Computed values

Task: estimate the r2SCAN+rVV10 result for F$_6$NS$_2$Sb in No. 12.
Answer: nearest-neighbour N–S distance 1.49 Å and nearest-neighbour Sb–F distance 1.89 Å

Q: What does DFT-r2SCAN give for Ge$_3$Pt$_4$SbSr$_2$ in No. 115?
A: The L* (CIELAB colour) is 79, the a* value is 0.00, the color parameter b* is 6 and the C* (CIELAB color) is 6.

Q: What does DFT-HSE06 give for Cr$_2$K$_2$MnTe$_6$ in No. 12?
A: The calculated band-gap energy is 0.0 eV.

Q: What does r2SCAN+U give for Na2Fe(SO4)2·2H2O in P21/c?
A: The net magnetization is 0.0 μB/atom.

Task: estimate the DFT-r2SCAN result for La$_2$SnZn in No. 123.
Answer: average Bader volume of La 25.7 Å^3, average Bader volume of Zn 27.5 Å^3 and average Bader volume of Sn 36.9 Å^3

Task: estimate the DFT-r2SCAN result for MgZr5Zn6 in Immm.
Answer: ε$_1$ at 633 nm 1.9 and optical dielectric constant (imaginary part, 633 nm) 24

Task: estimate the r2SCAN+rVV10 result for ordered Rb0.5K0.5InCl2 in P2/m, #10.
Answer: formation energy -1.6 eV per atom

Q: What does DFT-HSE06 give for RbTlAg2Cl4 in I222?
A: The calculated band-gap energy is 3.0 eV.